First-principles data

1. BaCrS3 (space group Cm, no. 8): r²SCAN magnetisation 0.21 T, spin polarisation at Fermi level 88 %
2. Sr2AgRhO6 (space group P21/c, no. 14): r²SCAN magnetisation 0.35 T, spin polarisation at Fermi level -96 %
3. CaSc2 (space group P4/nmm, no. 129): r²SCAN magnetisation 0.049 T, spin polarisation at Fermi level -35 %
4. RbEuF3 (space group R-3c): r²SCAN magnetisation 0.80 T, spin polarisation at Fermi level 91 %
5. Sc2MnIn (space group P4/mmm, no. 123): r²SCAN magnetisation 0.42 T, spin polarisation at Fermi level -40 %
6. Ba5Al6 (space group P-6m2, no. 187): r²SCAN magnetisation 0.029 T, spin polarisation at Fermi level -14 %
7. CoZr3S6 (space group R-3): r²SCAN magnetisation 0.10 T, spin polarisation at Fermi level -14 %
8. V4Cr3Al (space group P4/mmm, no. 123): r²SCAN magnetisation 0.048 T, spin polarisation at Fermi level -51 %
9. La9In3N2 (space group P-3m1, no. 164): r²SCAN magnetisation 0.046 T, spin polarisation at Fermi level 8 %
10. huntite-type cerium scandium borate: r2SCAN+U magnetisation 0.053 T
11. Y6CuSb2 (space group P-62m): r2SCAN+rVV10 magnetisation 0.25 T, spin polarisation at Fermi level 32 %
12. Rb5UF9 (space group Cmc21): r2SCAN+U magnetisation 0.079 T
13. GdRh2B2C (space group I4/mmm, no. 139): r²SCAN magnetisation 1.10 T, spin polarisation at Fermi level 2 %
14. Fe2Ni3Pd4 (space group C2/m, no. 12): r²SCAN magnetisation 0.99 T, spin polarisation at Fermi level -70 %
15. EuPa2O6 (space group P-3m1, no. 164): r²SCAN magnetisation 0.66 T, spin polarisation at Fermi level 95 %
16. Pd8Au3 (space group C2/m): r²SCAN magnetisation 0.13 T, spin polarisation at Fermi level -51 %